Calculated properties

Ca2B2SiO7 in P-421m, Y substituting for Ca, 1 in 8
functional: DFT-r2SCAN
remark: doubtful: the cell isn't fully relaxed
total spin moment per cell: 1 μ_B
maximum atom-resolved spin moment: 0.264 μ_B